Computed values

compound & system & method & net spin on the atom (in its Voronoi cell) [electrons] \\
\hline
4H-carborundum & vanadium replacing silicon paired with phosphorus replacing carbon, 4H polytype, charge +1, spin 1/2, on the quasi-cubic site of C and the quasi-cubic site of Si, about Cs symmetry, nucleus: C with 3 Si at 1.87 to 1.91 Å and 1 V at 1.89 Å, 1.89 Å from the atom with the most spin & r²SCAN on HSE06 geometries & -0.046 \\